{"formula": "monoclinic Pt4S2Se3Te3", "sg": "Cm, #8", "case": "two-dimensional crystal, layer count 2", "xc": "N12", "density of states within about 0.2 eV of the Fermi level [states/eV per atom]": 0.284}
{"formula": "tetragonal Y4Ag", "sg": "I4/mmm, #139", "case": "(101) surface plane, 10.4 Å thick film", "xc": "DFT-r2SCAN", "density of states within about 0.2 eV of the Fermi level [states/eV per atom]": 1.398}
{"formula": "cubic Fr2Se", "sg": "Fm-3m, #225", "case": "(110) surface plane, 8.9 Å thick film", "xc": "DFT-HSE06", "calculated smallest direct gap [eV]": 1.857}
{"formula": "monoclinic V3Cr", "sg": "C2/m, #12", "xc": "rVV10", "calculated band gap [eV]": 0.0}